Calculated properties

- ZnS0.625Te0.375/In0.0625Al0.125Ga0.8125As on Ge(110): HSE06 with spin–orbit coupling valence band offset Ev(ZnS0.625Te0.375) − Ev(In0.0625Al0.125Ga0.8125As) -0.552 eV, calculated energy gap of ZnS0.625Te0.375 1.989 eV, calculated energy gap of In0.0625Al0.125Ga0.8125As 1.371 eV
- C2/m gallium oxide (100)/P2_1/c tricalcium tungstate (001) heterojunction: r²SCAN+rVV10 with HSE06 band edges valence band offset Ev(Ga2O3) − Ev(Ca3WO6) -0.51 eV, conduction band offset Ec(Ga2O3) − Ec(Ca3WO6) -0.96 eV
- P-6m2 molybdenum monocarbide (11-20) on top of P6_3/mmc lithium niobite (0001): r²SCAN+rVV10 (remark: this method failed a lab check: work of separation) work of separation 1.67 J/m²
- titanium aluminide–N-terminated diamond(110) interface: r²SCAN with HSE06 band edges (remark: this method failed its lab check) φBn 2.82 eV, φBp 2.48 eV
- Fm-3m copper(100) on top of P6_3/mmc molybdenum ditelluride (0001): r²SCAN+rVV10 (remark: this method failed a lab check: work of separation) work of separation 1.06 J/m²
- Fm-3m Pd(111) on Fd-3m Lu2Sn2O7(110): r²SCAN+rVV10 shortest interfacial contact distance 2.08 Å, interface dipole barrier 0.81 eV
- Pnma PtGe(101) on Pmmn Cu3Sn(021): r²SCAN+rVV10 work of separation 2.27 J/m², shortest interfacial contact distance 2.38 Å, contact potential difference Φ(PtGe) − Φ(Cu3Sn) 0.46 eV
- Pmc21 ScAlN2(010) on Fm-3m Rh(100): r²SCAN+rVV10 (remark: this method missed its lab check) out-of-plane static permittivity of the film's bulk crystal 9.84, bulk high-frequency dielectric constant of the film material along the film normal 5.24